First-principles data

1. RbFeSe2O8 (P321, no. 150): PBE+U formation energy per atom -1.43 eV/atom
2. Ge2SnN4 (Pm, no. 6): DFT (PBEsol) (remark: doubtful) formation energy per atom -0.01 eV/atom
3. Pd2Mg3 (P-3m1, no. 164): PET-MAD-S 1.6 (machine-learned potential) formation energy per atom -0.54 eV/atom
4. Hf4CNS2 (P-31m, no. 162): MACE-MPA-0 (machine-learned potential) formation energy per atom -1.48 eV/atom
5. Mg2CdCuO4 (P4mm): DFT (LDA) (remark: doubtful: it includes the strain energy of another functional's geometry) formation energy per atom -1.55 eV/atom
6. Tl6BiSbO6 (Cm, no. 8): DFT (r2SCAN) (remark: doubtful: it includes the strain energy of another functional's geometry) formation energy per atom -0.88 eV/atom
7. ZrTiSi2 (Pmn21): DFT (r2SCAN) (remark: doubtful: it includes the strain energy of another functional's geometry) formation energy per atom -0.88 eV/atom
8. MgSnO2 (P3m1, no. 156): SevenNet-0 (machine-learned potential) formation energy per atom -1.78 eV/atom
9. PdSeS (Pca2_1, no. 29): rev-vdW-DF2 formation energy per atom -0.31 eV/atom
10. cubic SrTiO3 (Pm-3m): WC formation energy per atom -3.43 eV/atom [measured: formation enthalpy = -397 kcal/mol, or -3.44 eV/atom (perovskite, 298 K)]
11. ZrTiSe4 (P-4m2, no. 115): DFT (r2SCAN) (remark: doubtful: it includes the strain energy of another functional's geometry) formation energy per atom -1.07 eV/atom
12. Zr2NbV2Re (C2/m, no. 12): DFT (PBE) formation energy per atom -0.17 eV/atom
13. ZrGe3O8 (P2/c, no. 13), P2/c order with 50% unlike pairs: SCAN (remark: doubtful: it includes the strain energy of another functional's geometry) formation energy per atom -2.20 eV/atom
14. Br2Cl3F3 (Cm, no. 8): PET-MAD-S 1.6+D3(BJ) (machine-learned potential) formation energy per atom -0.54 eV/atom
15. IrCuAl (Pmmm): DFT (PBE) (remark: doubtful: it includes the strain energy of another functional's geometry) formation energy per atom 0.19 eV/atom
16. GeSb2S4, sheet: SevenNet-0 (machine-learned potential) (remark: doubtful: it includes the strain energy of another functional's geometry) formation energy per atom -0.21 eV/atom
17. ZrSi3O8 (C2/m): DFT (r2SCAN) formation energy per atom -2.97 eV/atom
18. Ge3Ta5C5Sn3 (P3m1, no. 156): PET-OMAD-S (machine-learned potential) (remark: doubtful: it includes the strain energy of another functional's geometry) formation energy per atom 0.47 eV/atom
19. cubic SrRuO3 (Pm-3m): MS2 (remark: doubtful: it includes the strain energy of another functional's geometry) formation energy per atom -1.97 eV/atom
20. W2Ti2SeSTe6 (Pm): rev-vdW-DF2 formation energy per atom -0.46 eV/atom
21. Ti4NbN5 (C2/m, no. 12): LAK (remark: doubtful: it includes the strain energy of another functional's geometry) formation energy per atom -1.68 eV/atom
22. K4CoGe2O7 (P-1, no. 2): PBE+U formation energy per atom -1.96 eV/atom
23. LiMnPO4 (R-3): DFT (PBE) (remark: not the ground state) formation energy per atom -2.06 eV/atom
24. In4Ga2PAs5 (C2, no. 5): DFT (PBEsol) formation energy per atom -0.22 eV/atom